La-substituted Hf site at the (110) twin boundary of monoclinic-phase HfO₂, substitutional on Hf, 3.6 Å off the boundary plane, supercell charge -1, area per solute 1.15 nm² by r2SCAN (remark: not checked against measurements; no finite-size charge correction) -> energy of the segregated solute minus that of the solute on a substitutional site in bulk HfO₂ -0.35 eV